First-principles data

With DFT-PBEsol, we obtain for the Σ11 (113)[1-10] symmetric tilt grain boundary in fcc Cu (pulled along its normal at 0 K with the lateral lattice held, 22-site bicrystal 2.5 Å across at its narrowest with boundaries 12 Å apart, 450 eV cutoff) (remark: not checked against measurements; usually a few % past an instability) a σ_ideal (peak normal tensile stress) of 23.7 GPa.
Calculations on cubic RuAl (space group Pm3̄m, #221) (under a constant hydrostatic tension of 2 GPa, in tension along [100], other stresses relaxed, stress and strain counted from the hydrostatic state) with RPBE (remark: not checked against measurements) yield an ideal tensile strength (ITS, first local maximum in true stress) of 20.6 GPa and an engineering tensile strain at peak stress of 15 %.